DFT results

According to r2SCAN+rVV10, monoclinic NbNiTe$_{2}$ (space group P2$_{1}$/c) has an electrons per atom (filled shells, Ni 3d) of 8.9, a band centre from the Fermi level (filled shells, Ni 3d) of -2.20 eV, an electrons per atom (filled shells, Nb 4d) of 4.4, a band centre from the Fermi level (filled shells, Nb 4d) of -2.70 eV, an electrons per atom (filled shells, Te 5s) of 1.8 and a band centre from the Fermi level (filled shells, Te 5s) of -11.75 eV.
At the r²SCAN level, tetragonal InMg$_{3}$ (space group I4/mmm) shows an electrons per atom (filled shells, In 5s) of 1.7, a band centre from the Fermi level (filled shells, In 5s) of -5.67 eV, an electrons per atom (filled shells, In 5p) of 3.6 and a band centre from the Fermi level (filled shells, In 5p) of -2.63 eV.
At the r2SCAN+U+rVV10 level, Cu5MgCl12 (space group C2/m) shows an electrons per atom (filled shells, Cu 3d) of 9.3, a band centre from the valence band top (filled shells, Cu 3d) of -3.30 eV, an electrons per atom (filled shells, Cl 3p) of 5.5 and a band centre from the valence band top (filled shells, Cl 3p) of -2.11 eV.
At the r2SCAN+U level, trigonal BiCoO$_{6}$Ru (space group P312) shows an electrons per atom (filled shells, Bi 6s) of 1.6, a band centre from the Fermi level (filled shells, Bi 6s) of -8.75 eV, an electrons per atom (filled shells, Bi 6p) of 1.1, a band centre from the Fermi level (filled shells, Bi 6p) of -4.81 eV, an electrons per atom (filled shells, Co 3d) of 7.1 and a band centre from the Fermi level (filled shells, Co 3d) of -2.64 eV.
According to r²SCAN, orthorhombic CoN$_{2}$Zr$_{4}$ (space group Cmcm) has an electrons per atom (filled shells, Zr 4d) of 2.8, a band centre from the Fermi level (filled shells, Zr 4d) of -2.52 eV, an electrons per atom (filled shells, Co 3d) of 7.8, a band centre from the Fermi level (filled shells, Co 3d) of -2.15 eV, an electrons per atom (filled shells, N 2p) of 4.1 and a band centre from the Fermi level (filled shells, N 2p) of -4.80 eV.
According to r2SCAN+rVV10, rhombohedral Ac$_{3}$K$_{4}$S$_{8}$U (space group R$\bar{3}$m) has an electrons per atom (filled shells, K 3p) of 6.0, a band centre from the valence band top (filled shells, K 3p) of -14.85 eV, an electrons per atom (filled shells, Ac 6d) of 1.8, an electrons per atom (filled shells, Ac 5f) of 0.4, a band centre from the valence band top (filled shells, Ac 5f) of -3.17 eV and an electrons per atom (filled shells, U 6d) of 1.9.
According to r2SCAN+U, Ag2VF6 (space group P42/mnm) has an electrons per atom (filled shells, Ag 4d) of 9.9, a band centre from the valence band top (filled shells, Ag 4d) of -1.00 eV, an electrons per atom (filled shells, V 3d) of 2.7, a band centre from the valence band top (filled shells, V 3d) of -4.17 eV, an electrons per atom (filled shells, F 2p) of 5.6 and a band centre from the valence band top (filled shells, F 2p) of -4.54 eV.
According to r²SCAN, In2HfTeO8 (space group Cmmm) has an electrons per atom (filled shells, Te 5s) of 0.7, a band centre from the valence band top (filled shells, Te 5s) of -9.58 eV, an electrons per atom (filled shells, Te 5p) of 1.2, a band centre from the valence band top (filled shells, Te 5p) of -5.60 eV, an electrons per atom (filled shells, O 2p) of 5.0 and a band centre from the valence band top (filled shells, O 2p) of -2.33 eV.
At the r2SCAN+U level, tetragonal MnO$_{6}$Sn$_{2}$ (space group P4$_{2}$/mnm) shows an electrons per atom (filled shells, Mn 3d) of 4.7, a band centre from the valence band top (filled shells, Mn 3d) of -4.23 eV, an electrons per atom (filled shells, Sn 5s) of 0.6, a band centre from the valence band top (filled shells, Sn 5s) of -6.84 eV, an electrons per atom (filled shells, Sn 5p) of 0.8 and a band centre from the valence band top (filled shells, Sn 5p) of -4.26 eV.
At the r²SCAN level, Ce2InGe2 (space group P4/mbm) shows an electrons per atom (filled shells, Ce 5d) of 2.2, a band centre from the Fermi level (filled shells, Ce 5d) of -2.31 eV, an electrons per atom (filled shells, Ce 4f) of 1.1, a band centre from the Fermi level (filled shells, Ce 4f) of -0.51 eV, an electrons per atom (filled shells, In 5s) of 1.2 and a band centre from the Fermi level (filled shells, In 5s) of -5.49 eV.
According to r²SCAN, rhombohedral InPdSc$_{4}$Zn$_{2}$ (space group R$\bar{3}$m) has an electrons per atom (filled shells, In 5s) of 1.3, a band centre from the Fermi level (filled shells, In 5s) of -6.15 eV, an electrons per atom (filled shells, In 5p) of 3.0 and a band centre from the Fermi level (filled shells, In 5p) of -2.43 eV.
According to r2SCAN+rVV10, triclinic C$_{28}$H$_{14}$I$_{2}$N$_{4}$S$_{12}$ (space group P$\bar{1}$) has an electrons per atom (filled shells, S 3p) of 3.7, a band centre from the Fermi level (filled shells, S 3p) of -4.94 eV, an electrons per atom (filled shells, I 5p) of 4.8 and a band centre from the Fermi level (filled shells, I 5p) of -3.32 eV.
According to r²SCAN, monoclinic Ga$_{3}$RhZr$_{2}$ (space group Cm) has an electrons per atom (filled shells, Zr 4d) of 3.0, a band centre from the Fermi level (filled shells, Zr 4d) of -2.11 eV, an electrons per atom (filled shells, Rh 4d) of 8.3, a band centre from the Fermi level (filled shells, Rh 4d) of -2.73 eV, an electrons per atom (filled shells, Ga 4s) of 1.0 and a band centre from the Fermi level (filled shells, Ga 4s) of -7.10 eV.
At the r²SCAN level, orthorhombic Ga$_{4}$LaPd$_{2}$ (space group Pnma) shows an electrons per atom (filled shells, Ga 4s) of 1.1, a band centre from the Fermi level (filled shells, Ga 4s) of -6.51 eV, an electrons per atom (filled shells, Ga 4p) of 2.0 and a band centre from the Fermi level (filled shells, Ga 4p) of -3.34 eV.
According to r2SCAN+rVV10, C17H12BrClN2O (space group P-1) has an electrons per atom (filled shells, N 2p) of 3.1, a band centre from the valence band top (filled shells, N 2p) of -4.82 eV, an electrons per atom (filled shells, Br 4p) of 5.0, a band centre from the valence band top (filled shells, Br 4p) of -2.45 eV, an electrons per atom (filled shells, Cl 3p) of 5.0 and a band centre from the valence band top (filled shells, Cl 3p) of -3.46 eV.
At the r²SCAN level, rhombohedral Co$_{3}$FeSb$_{12}$ (space group R$\bar{3}$) shows an electrons per atom (filled shells, Sb 5p) of 3.3 and a band centre from the Fermi level (filled shells, Sb 5p) of -3.10 eV.
At the r²SCAN level, hexagonal AuGa$_{3}$Ge$_{2}$In$_{3}$ (space group P$\bar{6}$2m) shows an electrons per atom (filled shells, Ga 4s) of 1.3, a band centre from the Fermi level (filled shells, Ga 4s) of -5.52 eV, an electrons per atom (filled shells, Ga 4p) of 1.9, a band centre from the Fermi level (filled shells, Ga 4p) of -4.34 eV, an electrons per atom (filled shells, Ge 4s) of 1.4 and a band centre from the Fermi level (filled shells, Ge 4s) of -8.06 eV.
According to r²SCAN, monoclinic Ga$_{4}$Hf$_{2}$V$_{3}$ (space group P2$_{1}$/c) has an electrons per atom (filled shells, Ga 4p) of 2.5 and a band centre from the Fermi level (filled shells, Ga 4p) of -2.76 eV.
At the r²SCAN level, orthorhombic O$_{2}$Sb (space group Pna2$_{1}$) shows an electrons per atom (filled shells, Sb 5s) of 1.1, a band centre from the valence band top (filled shells, Sb 5s) of -6.86 eV, an electrons per atom (filled shells, Sb 5p) of 1.3, a band centre from the valence band top (filled shells, Sb 5p) of -4.60 eV, an electrons per atom (filled shells, O 2p) of 5.1 and a band centre from the valence band top (filled shells, O 2p) of -3.20 eV.
At the r²SCAN level, orthorhombic Ga$_{3}$MnV$_{12}$ (space group Pmmm) shows an electrons per atom (filled shells, V 3d) of 4.0, a band centre from the Fermi level (filled shells, V 3d) of -1.56 eV, an electrons per atom (filled shells, Mn 3d) of 5.8, a band centre from the Fermi level (filled shells, Mn 3d) of -2.39 eV, an electrons per atom (filled shells, Ga 4s) of 1.2 and a band centre from the Fermi level (filled shells, Ga 4s) of -7.34 eV.
According to r²SCAN, MgCu4Zn8 (space group I4/m) has an electrons per atom (filled shells, Cu 3d) of 9.8, a band centre from the Fermi level (filled shells, Cu 3d) of -3.57 eV, an electrons per atom (filled shells, Zn 3d) of 10 and a band centre from the Fermi level (filled shells, Zn 3d) of -7.92 eV.
At the r2SCAN+rVV10 level, monoclinic C$_{10}$H$_{10}$Cl$_{2}$CoN$_{2}$O$_{2}$ (space group C2/c) shows an electrons per atom (filled shells, C 2p) of 2.6, a band centre from the valence band top (filled shells, C 2p) of -5.90 eV, an electrons per atom (filled shells, O 2p) of 4.8, a band centre from the valence band top (filled shells, O 2p) of -4.55 eV, an electrons per atom (filled shells, Cl 3p) of 5.7 and a band centre from the valence band top (filled shells, Cl 3p) of -2.84 eV.
At the r²SCAN level, monoclinic Ag$_{3}$PdZn$_{6}$ (space group P2$_{1}$/m) shows an electrons per atom (filled shells, Pd 4d) of 9.6, a band centre from the Fermi level (filled shells, Pd 4d) of -3.45 eV, an electrons per atom (filled shells, Ag 4d) of 9.9, a band centre from the Fermi level (filled shells, Ag 4d) of -5.45 eV, an electrons per atom (filled shells, Zn 3d) of 10 and a band centre from the Fermi level (filled shells, Zn 3d) of -7.80 eV.
According to r²SCAN, NdNiGa2 (space group Cmmm) has an electrons per atom (filled shells, Nd 5d) of 2.1, a band centre from the Fermi level (filled shells, Nd 5d) of -2.16 eV, an electrons per atom (filled shells, Ni 3d) of 8.8, a band centre from the Fermi level (filled shells, Ni 3d) of -1.94 eV, an electrons per atom (filled shells, Ga 4s) of 1.1 and a band centre from the Fermi level (filled shells, Ga 4s) of -6.54 eV.
At the r²SCAN level, NaLaPd2In4 (space group Amm2) shows an electrons per atom (filled shells, In 5s) of 1.1, a band centre from the Fermi level (filled shells, In 5s) of -5.78 eV, an electrons per atom (filled shells, In 5p) of 2.1 and a band centre from the Fermi level (filled shells, In 5p) of -2.69 eV.
According to r²SCAN, NaSr3BiO6 (space group R-3c) has an electrons per atom (filled shells, Bi 6s) of 1.0, a band centre from the valence band top (filled shells, Bi 6s) of -8.03 eV, an electrons per atom (filled shells, Bi 6p) of 1.1, a band centre from the valence band top (filled shells, Bi 6p) of -3.28 eV, an electrons per atom (filled shells, O 2p) of 5.2 and a band centre from the valence band top (filled shells, O 2p) of -1.20 eV.
At the r²SCAN level, tetragonal Ca$_{3}$CuRh$_{2}$ (space group P4/mmm) shows an electrons per atom (filled shells, Rh 4d) of 9.0, a band centre from the Fermi level (filled shells, Rh 4d) of -1.50 eV, an electrons per atom (filled shells, Cu 3d) of 9.9 and a band centre from the Fermi level (filled shells, Cu 3d) of -2.70 eV.
At the r²SCAN level, monoclinic Fe$_{3}$Zn$_{9}$Zr (space group C2/m) shows an electrons per atom (filled shells, Zr 4d) of 3.6, a band centre from the Fermi level (filled shells, Zr 4d) of -1.96 eV, an electrons per atom (filled shells, Fe 3d) of 6.9, a band centre from the Fermi level (filled shells, Fe 3d) of -2.61 eV, an electrons per atom (filled shells, Zn 3d) of 10 and a band centre from the Fermi level (filled shells, Zn 3d) of -7.54 eV.
At the r2SCAN+rVV10 level, orthorhombic As$_{3}$Ga$_{3}$In$_{2}$S$_{3}$ (space group Pmm2) shows an electrons per atom (filled shells, In 5s) of 1.0, a band centre from the valence band top (filled shells, In 5s) of -6.19 eV, an electrons per atom (filled shells, In 5p) of 1.5, an electrons per atom (filled shells, Ga 4s) of 1.0, a band centre from the valence band top (filled shells, Ga 4s) of -7.08 eV and an electrons per atom (filled shells, Ga 4p) of 1.8.
According to r²SCAN, orthorhombic Rh$_{4}$Sc$_{3}$Si$_{4}$ (space group Immm) has an electrons per atom (filled shells, Sc 3d) of 1.9, a band centre from the Fermi level (filled shells, Sc 3d) of -2.27 eV, an electrons per atom (filled shells, Rh 4d) of 8.4, a band centre from the Fermi level (filled shells, Rh 4d) of -3.06 eV, an electrons per atom (filled shells, Si 3p) of 2.9 and a band centre from the Fermi level (filled shells, Si 3p) of -3.59 eV.
At the r2SCAN+rVV10 level, C10H11NO3S (space group P-1) shows an electrons per atom (filled shells, N 2p) of 3.6, a band centre from the valence band top (filled shells, N 2p) of -5.24 eV, an electrons per atom (filled shells, S 3p) of 1.5 and a band centre from the valence band top (filled shells, S 3p) of -7.46 eV.
According to r²SCAN, tetragonal Ga$_{3}$InIr$_{4}$La$_{2}$ (space group P$\bar{4}$m2) has an electrons per atom (filled shells, Ga 4p) of 2.1 and a band centre from the Fermi level (filled shells, Ga 4p) of -3.32 eV.